compound  symmetry  case  functional  remark  result
Pb3CdSeTe3  Pmmm  uniaxial strain ∥ [010]: -2.4%  PET-OMat-S (machine-learned potential)  -  mean atomic volume 32 Å³/atom
Co-Ni-Ag compound Co2NiAg  R3m  -  DFT (PBEsol)  -  E_form 0.2 eV atom⁻¹
SrRuPt  Imma  on the lattice of SrFePt  DFT (PBEsol)  -  mean NN distance 2.789 angstrom; mean distance d_avg of the 6 nearest atoms from the Ru site 2.660 angstrom
sodium barium lutetium selenide Na3BaLuSe4  P-43m  uniaxial strain ∥ [001]: +0.5%  DFT (PBEsol)  -  ρ 3.945 g/cc; mean NN distance 2.816 angstrom; shortest Se–X distance (X in the first shell) 2.688 angstrom; maximum distance from Se to its first-shell neighbors 3.067 angstrom; mean lateral strain ε_lat -0.184 %
copper zinc oxide CuZn5O6  P-4m2  -  DFT (PBEsol)  -  near-Fermi-level density of states (DOS, window half-width ≈ 0.4 eV) 0.238 states/eV per atom; spin polarization ratio near the Fermi energy -54.15 %; largest local magnetic moment (spin contribution) 0.547 μ_B
Mo2S3Se  P-3m1  P-3m1 order with 20% unlike pairs  GFN1-xTB (tight binding)  doubtful: it relaxed to a cell whose proportions differ from the given one's by over 8%  energy per atom referenced to the P3m1 atomic arrangement 1.611 meV per atom
Ni2GeSi  P2_1/m  uniaxial strain ∥ [100]: -2.4%  CHGNet 0.3.0 (machine-learned potential)  -  mean atomic volume 13 Å³/atom
ScTiIr4  F-43m  -  PET-MAD-S 1.6 (machine-learned potential)  -  frequency of the lowest Γ-point optical mode (negative values denote imaginary frequencies) -83.34 cm⁻¹